DFT results

compound, system, theory, result
"CH3CH on η2-CuAl(001), Al/Cu termination, axes chosen so that b < c < a", -, rev-vdW-DF2, shortest bond from adsorbate C to surface Al 2.05 Å; longest C-H bond length within the adsorbate 1.11 Å; C-C bond length within the adsorbate 1.53 Å
CH3 adsorbed on Al/Ni-terminated NiAl(110) precovered with 3.2 PF3 per nm², 0.94 nm² cell, rev-vdW-DF2, shortest bond from adsorbate C to surface Al 2.19 Å; shortest bond from adsorbate C to surface Ni 2.24 Å; C-H bond length within the adsorbate 1.11 Å